Computed values

Compound	Symmetry	Case	Functional	Result	experimental value
rhombohedral GeSe	-	-	DFT-LDA	calculated widest DOS gap near the Fermi level EF 0.288 eV; calculated energy of the lowest unoccupied state relative to the highest occupied state 0.288 eV	GeSe (orthorhombic, Pnma): band gap = 1.1 eV (indirect)
O3-type NaCrS2	-	-	r2SCAN+rVV10	largest on-site spin moment 2.816 μB	ordered moment = 2.48 μB (for Cr, powder neutron diffraction)
Cd4ZnTe5	#8	-	DFT (r2SCAN)	a 7.917 Å; unit-cell edge length b 4.571 Å; lattice parameter c 18.92 Å	-
alpha-Ga2O3	R-3c	neutral H interstitial, 40-atom cell, Ga-rich	MACE-MPA-0 (machine-learned potential)	defect formation enthalpy ΔHf 0.38 eV	-
ScInN2	R-3m	(11-20) surface, 9.9 Å film	DFT (PBEsol)	E_vac − E_CBM 3.95 eV	-
YScN2	P4/nmm	-	PET-MAD-S 1.6+D3(BJ) (machine-learned potential)	modulus of rigidity (Hill average) 138.4 GPa; modulus of elasticity (Hill average) 322.9 GPa; second-order elastic constant C11 343.4 GPa; second-order elastic constant C12 75.73 GPa; second-order elastic constant C13 65.28 GPa; second-order elastic constant C33 352.1 GPa	-
LaB6	#221	(111) surface, thickness t = 9.5 Å	RPBE+D3	density of states within about 0.2 eV of the Fermi energy 0.085 states/eV per atom	-
cubic antiperovskite Sr3SnO	-	-	DFT-LDA	calculated energy of the lowest unoccupied state relative to the highest occupied state 0.000 eV	-
Ge2Si3	#12	(001) surface, H-terminated 16.0 Å slab	DFT-LDA	calculated electronic band gap 0.81 eV	-
baddeleyite-type HfO2	-	(001) surface, thickness t = 5.2 Å	DFT (PBEsol)	valence band maximum below the vacuum level 7.18 eV	-
NbN	-	slab cut parallel to the (11-20) plane, about 8 Å thick, with tantalum in place of the outermost niobium	DFT (PBEsol)	work function φ 4.24 eV	-
In2GaAlSb4	#115	-	PET-OMat-S (machine-learned potential)	bulk elastic modulus 41 GPa	-